Calculated properties

[PBEsol] Li₂ThGeSe₄ in P2/m: K_0 = 43 GPa
[PBEsol] Ag₃C₃N₃TeS₂ in Cm (remark: doubtful: it relaxed to a cell whose proportions differ from the given one's by over 8%): K_0 = 29 GPa
[PET-OMAD-S+D3(BJ) (machine-learned potential)] InGa₂P₂As in P1: K_0 = 74 GPa
[PET-OMAD-S (machine-learned potential)] magnesium mercury oxide (Mg₂HgO₃) in I4/mmm: K_0 = 140 GPa
[MACE-MPA-0 (machine-learned potential)] TaNb₂Mn₃Co₃Ga₃ in Imm2: K_0 = 185 GPa
[PBEsol] Ba₂Cu₂HfSeS₄ in C2/m: K_0 = 58 GPa
[PBEsol] Pb₃CdSe₂Te₂ in R3m: K_0 = 52 GPa
[PET-OMat-S (machine-learned potential)] intermetallic AgCu₂Sn in P4mm: K_0 = 83 GPa